Simulation summary

r²SCAN and r²SCAN+rVV10 run on Cu2MgSiTe4 in I-42m finished: highest polar longitudinal frequency = 370 cm-1
HSE06 + SOC run on delafossite-type CuTaN2, holes finished: Seebeck coefficient at 600 K (doping 1e+18 per cm³) = 520 μV/K, Seebeck coefficient at 600 K (doping 1e+19 per cm³) = 333 μV/K, Seebeck coefficient at 600 K (doping 1e+20 per cm³) = 215 μV/K, Seebeck coefficient at 600 K (doping 1e+21 per cm³) = 159 μV/K
HSE06 + SOC run on K2MoO4 in C2/m, electrons finished: Seebeck coefficient at 300 K (doping 1e+18 per cm³) = -652 μV/K, Seebeck coefficient at 300 K (doping 1e+19 per cm³) = -454 μV/K, Seebeck coefficient at 300 K (doping 1e+20 per cm³) = -257 μV/K, Seebeck coefficient at 300 K (doping 1e+21 per cm³) = -76 μV/K
r²SCAN run on Mg3SeS2 in Cc finished: vibrational free energy (50 K) = 42 meV/atom, vibrational free energy (100 K) = 40 meV/atom, vibrational free energy (200 K) = 25 meV/atom, vibrational free energy (298 K) = 2 meV/atom, vibrational free energy (600 K) = -112 meV/atom, vibrational free energy (1000 K) = -321 meV/atom
r²SCAN run on Pr2SiO4(CN2) in P-1 finished: rms displacement at 298 K (N, a) = 0.082 Å, rms displacement at 298 K (N, b) = 0.097 Å, rms displacement at 298 K (N, c) = 0.145 Å
HSE06 + SOC run on tetragonal Ru2Si3 in P-4c2, tetragonal, holes finished: Seebeck coefficient at 900 K (doping 1e+18 per cm³) = 475 μV/K, Seebeck coefficient at 900 K (doping 1e+19 per cm³) = 347 μV/K, Seebeck coefficient at 900 K (doping 1e+20 per cm³) = 177 μV/K, Seebeck coefficient at 900 K (doping 1e+21 per cm³) = 88 μV/K
r²SCAN+rVV10 run on hexagonal InS in P63/mmc, hexagonal, temperature: 300 K finished: frequency below which heat is carried (50%) = 48 cm-1, frequency below which heat is carried (90%) = 89 cm-1
r²SCAN+U and HSE06 run on trigonal Ba3MnSn2O9 in P-3m1, trigonal finished: highest polar longitudinal frequency = 760 cm-1